Calculated properties

a free-standing (011) slab of nonpolar orthorhombic (Pbcn) ZrO2 with 12 cation layers (Miller indices referred to a 5.0 × 5.6 × 5.2 Å cell, clean surface) was studied in r2SCAN+rVV10 (remark: not checked against measurements; the Pbcn crystal isn't quite a minimum; the film left that phase as it relaxed, and what it became depends on the search), where its excess stress per face along the cell's 5.03 Å edge (positive if tensile) equals -7.19 N/m, its excess stress per face perpendicular to the cell's 5.03 Å edge (positive if tensile) equals -1.32 N/m and its magnitude of the shear excess stress per face along the cell's 5.03 Å edge equals 0.01 N/m.